Simulation summary

crystal & case & theory & remark & result \\
\hline
amorphous SiO2 on amorphous InGaZnO4 & added Sn atom (bonded to 4 O at 1.92 to 1.98 Å; 2.4 Å into the amorphous InGaZnO4 from the interface) at Sn on Ga's site with added H (charge +2; 3.1 Å into the amorphous InGaZnO4 from the interface) in a stack & PBEsol ΔSCF on HSE06 geometries & atoms' shifts narrowly missed their lab check; one small model of the interface & Sn 3d5/2 binding energy relative to the valence band maximum of amorphous InGaZnO₄, calibrated to one measured peak 485.81 eV \\
hydroxylated α-cristobalite SiO₂(101) (single silanols, 4.9 OH/nm²) & band of the symmetric C-H stretch of CH2 bonded to two C (mixed with the symmetric C-H stretch of CH3 bonded to C; one mode per cell) at the reacting site after the step O-H* + Si(nPr)Cl3 → O-Si(nPr)Cl2* + HCl, cell area 1.6 nm² & rev-vdW-DF2 & the product may have lower forms & average length of the bonds undergoing the stretching vibration 1.105 angstrom \\
zinc blende GaAs & Li_Ga, charge -2, atom: As with 3 Ga at 2.40 to 2.41 Å and 1 Li at 2.42 Å, 2.4 Å from the defect & r2SCAN ΔSCF & such values missed their lab check; one k-point can split like atoms by about 0.3 eV & As 3d binding energy shift with respect to the pristine bulk -1.07 eV; initial-state contribution to the As 3d core-level shift relative to the perfect crystal -1.14 eV; screening contribution to the As 3d binding-energy shift with respect to the pristine crystal 0.07 eV \\
h-BN & (V_N–Hᵢ) defect complex, defect charge 0, Cs point symmetry, lattice constants taken from experiment & DFT-PBEsol & - & hydrogen–boron bond distance in the defect center 1.200 angstrom \\